Calculated properties

We ran r2SCAN+rVV10 shifted to the HSE06 gap on KLiSnCl$_{6}$ (potassium lithium tin chloride) in P$\bar{3}$1c and found that its refractive index at 589 nm (E ⊥ c) is 1.73 and its real part of the refractive index for E ∥ c at 589 nm is 1.72.
When iridium diphosphide in P2$_{1}$/c is calculated with r2SCAN meta-GGA, the ΔE(VB1–VB2) is 0.00 eV.
We ran r2SCAN meta-GGA on Na$_{2}$PdPb intermetallic in C2/m and found that its average Bader volume of Na is 11.7 Å3, its average Bader volume of Pd is 31.1 Å3 and its average Bader volume of Pb is 47.6 Å3.
When MgMnCu$_{4}$Al$_{2}$ intermetallic in P4/mmm is calculated with r2SCAN + spin-orbit coupling, the spin contribution to the magnetization is 0.42 T.
When SrYAgSn intermetallic in F$\bar{4}$3m is calculated with r2SCAN meta-GGA, the density of states at the Fermi energy is 0.39 per eV per atom.
When Ni(SO$_{4}$)$_{2}$ in R3 is calculated with r2SCAN+U, the DOS effective mass m$_{d}$* of the conduction band is 3.5 m_0, the effective DOS N$_{c}$ (T = 300 K) is 1.6e+20 cm⁻³, the separation between the lowest conduction band and the next one of the same spin is 0.20 eV, the absolute energy difference between the majority- and minority-spin conduction band edges is 4.16 eV, the m$_{h}$ is 9.7 m_0 and the hole DOS effective mass is 11 m_0.
We ran r2SCAN meta-GGA on Ti$_{7}$In$_{3}$ intermetallic in C2/m and found that its average Bader volume of Ti is 15.1 Å3 and its average Bader volume of In is 26.4 Å3.
We ran r2SCAN meta-GGA on RaTcF6 in R-3m and found that its VB1–VB2 splitting in the spin channel of the VBM is 0.09 eV.